{"compound": "m-hafnium oxide", "system": "F_O-S_O", "method": "HSE06", "remark": "a level of F_O–S_O may be missing", "binding energy of the complex (Fermi level in the middle of the gap, > 0 is attractive) [eV]": 0.29, "binding energy of the complex (Fermi level at the conduction band minimum, > 0 is attractive) [eV]": 0.68, "binding energy of the complex (neutral pair from neutral constituents, > 0 is attractive) [eV]": 0.43}
{"compound": "α-quartz silica", "system": "Ge_Si-Ge_Si", "method": "HSE06", "remark": "Ge_Si–Ge_Si(-2) has rearranged away from the named sites; some electrons of Ge_Si–Ge_Si(-2) may be the host's own; the host may rearrange around Ge_Si–Ge_Si(-2)", "binding energy of the complex (Fermi level at the conduction band minimum, > 0 is attractive) [eV]": 0.39}
{"compound": "zinc-blende SiGe", "space_group": "F-43m", "system": "As on Si's site next to a vacancy of Si, an ordered alloy", "method": "HSE06", "remark": "As_Si–v_Si(0) can rearrange into a lower defect", "binding energy of the complex (As_Si^{+} + V_Si^{-} -> (As_Si-V_Si)^{0}, > 0 is attractive) [eV]": 0.40}
{"compound": "ordered Hf0.5Zr0.5O2", "space_group": "Pc, no. 7", "system": "F_O-V_O, chemically ordered alloy", "method": "HSE06", "binding energy of the complex (Fermi level at the host's own trapped hole's level, > 0 is attractive) [eV]": -0.24, "binding energy of the complex (Fermi level in the middle of the gap, > 0 is attractive) [eV]": -0.24, "binding energy of the complex (Fermi level at the conduction band minimum, > 0 is attractive) [eV]": 0.80, "binding energy of the complex (neutral pair from neutral constituents, > 0 is attractive) [eV]": 0.37}
{"compound": "monoclinic zirconia", "system": "N_O-Ta_Zr", "method": "PBE0", "binding energy of the complex (N_O^{4+} + Ta_Zr^{+} -> (N_O-Ta_Zr)^{5+}, > 0 is attractive) [eV]": -0.73, "binding energy of the complex (N_O^{2+} + Ta_Zr^{+} -> (N_O-Ta_Zr)^{3+}, > 0 is attractive) [eV]": -0.22, "binding energy of the complex (N_O^{-} + Ta_Zr^{+} -> (N_O-Ta_Zr)^{0}, > 0 is attractive) [eV]": 0.50, "binding energy of the complex (N_O^{-} + Ta_Zr^{0} -> (N_O-Ta_Zr)^{-}, > 0 is attractive) [eV]": 0.14}
{"compound": "beta-Ga2O3", "space_group": "C2/m", "system": "C on O's site next to Sn on Ga's site", "method": "r2SCAN", "binding energy of the complex (C_O^{0} + Sn_Ga^{+} -> (C_O-Sn_Ga)^{+}, > 0 is attractive) [eV]": 0.22, "binding energy of the complex (C_O^{2-} + Sn_Ga^{+} -> (C_O-Sn_Ga)^{-}, > 0 is attractive) [eV]": 1.52}
{"compound": "bixbyite indium oxide", "system": "Ga_In-F_i", "method": "HSE06", "remark": "Ga_In–F_i can rearrange into a lower defect; F_i can rearrange into a lower defect", "binding energy of the complex (Fermi level in the middle of the gap, > 0 is attractive) [eV]": 0.16, "binding energy of the complex (Fermi level at the conduction band minimum, > 0 is attractive) [eV]": 0.16, "binding energy of the complex (neutral pair from neutral constituents, > 0 is attractive) [eV]": 0.37}
{"compound": "wurtzite AlN", "space_group": "P63mc", "system": "Li on Al's site next to Zn on Al's site", "method": "PBE0", "binding energy of the complex (Li_Al^{+} + Zn_Al^{0} -> (Li_Al-Zn_Al)^{+}, > 0 is attractive) [eV]": 0.17, "binding energy of the complex (Li_Al^{0} + Zn_Al^{0} -> (Li_Al-Zn_Al)^{0}, > 0 is attractive) [eV]": 0.34, "binding energy of the complex (Li_Al^{0} + Zn_Al^{-} -> (Li_Al-Zn_Al)^{-}, > 0 is attractive) [eV]": 0.32, "binding energy of the complex (Li_Al^{-} + Zn_Al^{-} -> (Li_Al-Zn_Al)^{2-}, > 0 is attractive) [eV]": -0.25, "binding energy of the complex (Li_Al^{2-} + Zn_Al^{-} -> (Li_Al-Zn_Al)^{3-}, > 0 is attractive) [eV]": -1.17}
{"compound": "diamond (carbon)", "system": "Si_C-H_i", "method": "HSE06", "binding energy of the complex (Si_C^{0} + H_i^{+} -> (Si_C-H_i)^{+}, > 0 is attractive) [eV]": 0.21, "binding energy of the complex (Si_C^{0} + H_i^{-} -> (Si_C-H_i)^{-}, > 0 is attractive) [eV]": -0.01}
{"compound": "corundum (alumina)", "system": "C_Al-V_Al", "method": "r2SCAN", "remark": "C_Al–v_Al(-3) may not be converged; v_Al can rearrange into a lower defect", "binding energy of the complex (C_Al^{0} + V_Al^{3-} -> (C_Al-V_Al)^{3-}, > 0 is attractive) [eV]": 0.90}
{"compound": "zincite (zinc oxide)", "system": "Mg_Zn-N_O", "method": "r2SCAN", "remark": "the host may rearrange around Mg_Zn–N_O(+3); the host may rearrange around N_O(+3)", "binding energy of the complex (Mg_Zn^{0} + N_O^{3+} -> (Mg_Zn-N_O)^{3+}, > 0 is attractive) [eV]": -0.14}
{"compound": "4H-silicon carbide", "system": "Ga_Si-P_C", "method": "HSE06", "binding energy of the complex (Ga_Si^{-} + P_C^{+} -> (Ga_Si-P_C)^{0}, > 0 is attractive) [eV]": 0.55}
{"compound": "rutile tin dioxide", "space_group": "P4_2/mnm, no. 136", "system": "Sb_Sn-Zn_Sn", "method": "HSE06", "binding energy of the complex (Fermi level in the middle of the gap, > 0 is attractive) [eV]": 1.01, "binding energy of the complex (Fermi level at the conduction band minimum, > 0 is attractive) [eV]": 1.01, "binding energy of the complex (neutral pair from neutral constituents, > 0 is attractive) [eV]": 2.58}
{"compound": "cubic yttrium oxide", "system": "Hf_Y-Si_Y", "method": "PBE0", "binding energy of the complex (Hf_Y^{+} + Si_Y^{2+} -> (Hf_Y-Si_Y)^{3+}, > 0 is attractive) [eV]": -0.26, "binding energy of the complex (Hf_Y^{+} + Si_Y^{+} -> (Hf_Y-Si_Y)^{2+}, > 0 is attractive) [eV]": -0.08, "binding energy of the complex (Hf_Y^{+} + Si_Y^{-} -> (Hf_Y-Si_Y)^{0}, > 0 is attractive) [eV]": 0.57, "binding energy of the complex (Hf_Y^{0} + Si_Y^{-} -> (Hf_Y-Si_Y)^{-}, > 0 is attractive) [eV]": 0.69, "binding energy of the complex (Hf_Y^{-} + Si_Y^{-} -> (Hf_Y-Si_Y)^{2-}, > 0 is attractive) [eV]": 0.66}
{"compound": "wurtzite gallium nitride", "space_group": "P6_3mc, no. 186", "system": "As_N-F_i", "method": "HSE06", "remark": "As_N–F_i can rearrange into a lower defect; the host may rearrange around As_N–F_i(+3); F_i can rearrange into a lower defect", "binding energy of the complex (As_N^{+} + F_i^{+} + h⁺ -> (As_N-F_i)^{3+}, > 0 is attractive) [eV]": 2.71}
{"compound": "c-silicon", "system": "C_Si-N_i", "method": "HSE06", "binding energy of the complex (Fermi level at the valence band maximum, > 0 is attractive) [eV]": 0.77, "binding energy of the complex (Fermi level in the middle of the gap, > 0 is attractive) [eV]": 0.83, "binding energy of the complex (Fermi level at the conduction band minimum, > 0 is attractive) [eV]": 0.72, "binding energy of the complex (neutral pair from neutral constituents, > 0 is attractive) [eV]": 0.83}
{"compound": "cubic boron arsenide", "system": "V_As-H_i", "method": "HSE06", "remark": "v_As–H_i(0) can rearrange into a lower defect; v_As–H_i can rearrange into a lower defect; v_As(0) can rearrange into a lower defect", "binding energy of the complex (Fermi level in the middle of the gap, > 0 is attractive) [eV]": 3.91, "binding energy of the complex (neutral pair from neutral constituents, > 0 is attractive) [eV]": 3.91}
{"compound": "beta-silicon nitride", "space_group": "P6_3/m, no. 176", "system": "P_Si-V_N", "method": "PBE0", "remark": "P_Si–v_N can rearrange into a lower defect", "binding energy of the complex (P_Si^{+} + V_N^{+} -> (P_Si-V_N)^{2+}, > 0 is attractive) [eV]": 0.00, "binding energy of the complex (P_Si^{+} + V_N^{-} -> (P_Si-V_N)^{0}, > 0 is attractive) [eV]": 2.38}
{"compound": "2H-MoS2", "space_group": "P63/mmc", "system": "O on S's site next to W on Mo's site", "method": "HSE06", "binding energy of the complex (Fermi level at the valence band maximum, > 0 is attractive) [eV]": 0.07, "binding energy of the complex (Fermi level in the middle of the gap, > 0 is attractive) [eV]": 0.07, "binding energy of the complex (Fermi level at the conduction band minimum, > 0 is attractive) [eV]": 0.07, "binding energy of the complex (neutral pair from neutral constituents, > 0 is attractive) [eV]": 0.07}
{"compound": "zircon-type hafnium silicate", "system": "Ti_Hf-V_Hf", "method": "r2SCAN", "remark": "Ti_Hf–v_Hf(-5) may not be converged; v_Hf(-4) may not be converged", "binding energy of the complex (Ti_Hf^{-} + V_Hf^{4-} -> (Ti_Hf-V_Hf)^{5-}, > 0 is attractive) [eV]": -1.20}
{"compound": "hexagonal La2O3", "space_group": "P-3m1", "system": "Si on La's site next to Zr on La's site", "method": "HSE06", "remark": "the host may rearrange around Si_La–Zr_La(-2)", "binding energy of the complex (Fermi level at the conduction band minimum, > 0 is attractive) [eV]": 0.75}